compound  symmetry  case  expt.  functional  remark  electron affinity [eV]
magnesium oxide (MgO)  P6_3mc, no. 186  (10-10) slab, 11.3 Å film  MgO (Fm-3m): electron affinity 1 eV  r²SCAN  -  2.7
NaCuBrI(11-20)  P3m1, no. 156  4.3 Å film  -  r²SCAN  -  2.1
FeOCl-type zirconium nitride chloride  -  freestanding sheet, 2 layers  -  HSE06+D3(BJ)  -  4.3
TeSe2  R-3m, no. 166  freestanding sheet, 3 layers  -  optPBE-vdW  -  5.5
ordered Hf0.8Ti0.2S0.2Se1.8  Cm, no. 8  freestanding sheet, 1 layer  -  HSE06+D3  -  5.0
SrB2C2  P4/mbm  (100) surface, 8.1 Å film  -  r²SCAN  -  3.2
ordered Ga0.5In0.5As(110)  Pmc2_1, no. 26  10.7 Å film  -  r²SCAN-L  -  4.0
K2Li2SnTe4(110)  Fmm2, no. 42  17.3 Å film  -  HSE06  -  4.0
LaY3S6  P21/m  (010) surface, 4.0 Å film  -  HSE06  -  3.1
SrO2  Immm  (001) surface, 9.7 Å film  -  r²SCAN  -  1.2
YScInN3(010)  Pmmn, no. 59  11.8 Å film  -  PBEsol  -  2.8
Fe2P2O7  C2/m  (010) surface, 8.0 Å film  -  PBEsol  doubtful: the cells may differ in a second way, such as a distortion that only some of them made, so their differences needn't come from the stated change  4.6
WMo4S4Se6  -  Te substituting for Se (site 1 of 6) in a sheet, 1 in 12  -  LDA  doubtful  4.3
ordered W0.5Mo0.5Se0.5Te1.5  Pmn2_1, no. 31  freestanding sheet, 1 layer  -  rVV10  doubtful  4.1
NbReS4  P-1, no. 2  freestanding sheet, 1 layer  -  rVV10  -  5.9
YScCSe(11-20)  R3m, no. 160  7.1 Å film  -  LDA  -  3.0
Ge2Si5C(010)  Cm, no. 8  3.7 Å film  -  HSEsol  -  4.5
Li2CaBr4(110)  C2/m, no. 12  16.2 Å film  -  PBEsol  -  2.6
BaHgAsF(100)  P4/nmm, no. 129  6.7 Å film  -  PBEsol  -  3.3
cotunnite (lead chloride)  Pnma, no. 62  (110) slab, 3.6 Å film  -  PBEsol  -  3.2
hashemite (barium chromate)  -  (100) slab, 4.5 Å film  -  HSEsol  -  3.3
vanadium dioxide (VO2)  I4/m, no. 87  (101) slab, 8.1 Å film  -  HSE06  doubtful  5.1
ordered Mg0.75Zn0.25O(100)  P4/nmm, no. 129  4.5 Å film  -  rVV10  -  4.0
Cs2Ge3Te5  C2/m  (010) surface, 4.3 Å film  -  LDA  -  3.8